DFT results

H-for-O substitutional defect in an m-HfO₂(010) MIM capacitor (W(110) electrodes, excess O of 5.6 × 10¹⁴ atoms/cm²), 1.8 Å from the terminating plane of the electrode at interface 1, local bonding 2 Hf + 2 W, density per area 9.4×10¹³ cm⁻² by PBEsol (remark: one site in one model; includes a wider rearrangement of the stack; another form of the defect shifts it differently; only its sign was checked against measurements) => shift in electron barrier height (positive if the EWF increases) 0.24 eV
interstitial N in a stack of orthorhombic Hf0.5Zr0.5O2 between TiN(111) electrodes, 1.4 Å from the outermost electrode layer at interface 1, areal density 6.3×10¹³ cm⁻² by HSE06 (remark: one site in one model; the oxide holds a little charge at the Fermi level; run without spin; only its sign was checked against measurements) => shift in electron barrier height (positive if the EWF increases) 0.00 eV
interstitial H in a stack of monoclinic HfO2(010) between TiN(001) electrodes with 3.7 more O per nm², 2.7 Å inside the electrode from interface 1, 9.4×10¹³ per cm² by r2SCAN (remark: one site in one model; only its sign was checked against measurements) => shift in electron barrier height (positive if the EWF increases) -0.02 eV
Al substituting for Zr in a TiN(001)/monoclinic ZrO₂(010)/TiN(001) stack, 2.4 Å from the terminating plane of the electrode at interface 1, local bonding 1 N + 6 O, density per area 9.2×10¹³ cm⁻² by LAK (remark: one site in one model; only its sign was checked against measurements) => shift in electron barrier height (positive if the EWF increases) 0.13 eV